Computed values

a free-standing (001) film of 6 cation layers cut from tetragonal (P42/nmc) ZrO2, indexed on a 3.6 × 3.6 × 5.2 Å cell, at +3% biaxial strain, bare, held to its symmetry; HSE06 on r2SCAN+rVV10 geometries (remark: not checked against measurements); energy of the bulk counterpart under the same strain above the strain-free bulk P21/c phase: 215.4 meV per cation
freestanding (100)-oriented tetragonal Hf0.5Zr0.5O2 (P42/nmc) thin film with a thickness of 8 cation layers, indexing cell: 3.6 × 3.6 × 5.2 Å, cation order: alternating Hf/Zr planes, biaxial strain: +3%, adsorbates: none; r2SCAN+rVV10 (remark: not checked against measurements); energy of the bulk counterpart under the same strain above the strain-free bulk P21/c phase: 137.3 meV per cation
a free-standing (111) film of 5 cation layers cut from cubic (Fm-3m) HfO2, at -1.5% biaxial strain, bare, held to its symmetry; one-shot HSE06 on r2SCAN+rVV10 orbitals and geometries (remark: not checked against measurements); energy of the bulk counterpart under the same strain above the strain-free bulk P21/c phase: 254.0 meV per cation